Computed values

Cu2HfSTe2 in C2/m, No. 12; r2SCAN; ⟨q_Bader⟩(Cu): 0.27 e; ⟨q_Bader⟩(Hf): 1.85 e; ⟨q_Bader⟩(Te): -0.74 e; ⟨q_Bader⟩(S): -0.91 e